Simulation summary

| Formula | Case | Theory | Mean in-plane Young's modulus of the sheet [N/m] |
|---|---|---|---|
| MoTe2 | sheet | PET-MAD-S 1.6 (machine-learned potential) | 85.90 |
| WS$_2$ | nanosheet | PBEsol | 148.4 |
| ordered InSe$_{0.5}$S$_{0.5}$ | nanosheet | PET-OMat-S+D3(BJ) (machine-learned potential) | 47.33 |
| InSe | nanosheet | PBE | 46.21 |
| TlGeTe | sheet | LDA | 61.85 |
| CdI2 | sheet | PBE | 20.24 |
| NbS$_2$Br$_2$ | nanosheet | PET-MAD-S 1.6 (machine-learned potential) | 44.50 |
| GaInSe$_3$ | nanosheet | PBE | 66.05 |